DFT results

Within r²SCAN+rVV10, C30H24F6N8O8S2Zn (P-1) is found to have a closest O–S contact distance of 1.44 angstrom and a closest Zn–N contact distance of 1.97 angstrom.
Hf2CuN (Cmcm) was studied in r²SCAN, where its closest Hf–N contact distance equals 2.21 angstrom and its Cu–Cu nearest-neighbor distance equals 2.56 angstrom.
Within r²SCAN, Y₂ZnTiO₆ (R3) is found to have a closest Ti–O contact distance of 1.89 angstrom, a closest Zn–O contact distance of 2.01 angstrom and a closest Y–O contact distance of 2.21 angstrom.
Within r²SCAN+rVV10, C15H17ClCuN2O2 (P-1) is found to have a closest Cu–Cl contact distance of 2.25 angstrom.
Within r²SCAN, Ni₆Zn₅Ge (Immm) is found to have a closest Ni–Ge contact distance of 2.43 angstrom and a closest Ni–Zn contact distance of 2.46 angstrom.
Sr2BiPdO6 (P21/c) was studied in r²SCAN, where its closest Pd–O contact distance equals 2.04 angstrom, its closest Bi–O contact distance equals 2.15 angstrom and its closest Sr–O contact distance equals 2.52 angstrom.
Sr₃Al₂SnSi (Imm2) was studied in r²SCAN, where its Al–Al nearest-neighbor distance equals 2.54 angstrom, its closest Al–Si contact distance equals 2.56 angstrom, its closest Al–Sn contact distance equals 2.68 angstrom, its closest Sr–Al contact distance equals 3.30 angstrom and its closest Sr–Sn contact distance equals 3.40 angstrom.
Within r²SCAN, Sr₂SiS₈O₂₈ (P2₁/c) is found to have a closest S–O contact distance of 1.42 angstrom, a closest Si–O contact distance of 1.77 angstrom and a closest Sr–O contact distance of 2.52 angstrom.
Fe(CF₃SO₃)₂·6H₂O (P1̄) was studied in r²SCAN+U+rVV10, where its closest H–O contact distance equals 0.97 angstrom, its closest C–F contact distance equals 1.33 angstrom, its closest S–O contact distance equals 1.45 angstrom and its closest Fe–O contact distance equals 2.10 angstrom.
Within r²SCAN+U, Ba₂NdMoO₆ (C2/m) is found to have a closest Mo–O contact distance of 1.91 angstrom, a closest Nd–O contact distance of 2.33 angstrom and a closest Ba–O contact distance of 2.77 angstrom.
Within r²SCAN, Ir2Zn5 (C2/c) is found to have a closest Ir–Zn contact distance of 2.54 angstrom.
Within r²SCAN, MnNi5 (Cmmm) is found to have a Ni–Ni nearest-neighbor distance of 2.44 angstrom and a closest Mn–Ni contact distance of 2.49 angstrom.
Ca₇Ni₄Si₁₃ (P4/m) was studied in r²SCAN, where its closest Ni–Si contact distance equals 2.29 angstrom, its Si–Si nearest-neighbor distance equals 2.38 angstrom and its closest Ca–Si contact distance equals 2.91 angstrom.
PtGeTe (Pbca) was studied in r²SCAN, where its closest Pt–Ge contact distance equals 2.48 angstrom and its closest Ge–Te contact distance equals 2.68 angstrom.
platinum(III) oxide (Cmmm) was studied in r²SCAN, where its closest Pt–O contact distance equals 1.97 angstrom.
Within r²SCAN, Mg₃ZnBi (P2₁/m) is found to have a Zn–Zn nearest-neighbor distance of 2.54 angstrom, a closest Mg–Zn contact distance of 2.64 angstrom and a closest Mg–Bi contact distance of 2.98 angstrom.